Simulation summary

CaTlO6I (P312) was studied in SevenNet-0+D3(BJ) (machine-learned potential), where its K_0 equals 89 GPa.
Within DFT-HSE06, AgInGeSe4 (#82) (+1% uniaxial deformation along [001]) is found to have an average volume per atom of 27.1 Å³/atom.
Within DFT (LDA), Ru4NiPdAl4 (#38) (-1% uniaxial deformation along [001]) is found to have a computed band gap E_g of 0.00 eV.
Within DFT-r2SCAN, ScGa4AlSb6 (P3m1) is found to have an average volume per atom of 30.0 Å³/atom.
Within SOGGA, V4GaC2As (#187) is found to have an average volume per atom of 11.5 Å³/atom.
GaAl6P4As3 (#160) was studied in DFT-r2SCAN, where its frequency of the lowest Γ-point optical mode (negative values denote imaginary frequencies) equals 47.53 cm^-1, its average ε_∞ equals 7.990 and its zero-frequency electronic refractive index (directional average) equals 2.827.
Within PET-OMat-S (machine-learned potential), Ba2Cu3P (Pmm2) is found to have a frequency of the lowest Γ-point optical mode (negative values denote imaginary frequencies) of 64.36 cm^-1.
Ta5Si (P2/m) was studied in HSE12s (remark: doubtful), where its average volume per atom equals 17.2 Å³/atom.